Within r2SCAN, tetragonal RhSn4(110) (I41/acd) (6.6 Å slab) is found to have a specific surface energy of 0.71 J/m².